{"compound": "RuO4(ads) on CH3-precovered Ru(0001) with a CH3 areal density of 5.9 × 10^14 cm⁻²", "system": "slab cell with a surface area of 1.02 nm²", "method": "rev-vdW-DF2", "remark": "this method missed its lab check on clean surfaces; an adsorbed state may be short-lived; it may split as it lands; a ligand has nearly left the adsorbed molecule", "ΔΔE_ads vs. clean surface (positive = weaker binding) [eV]": 0.91}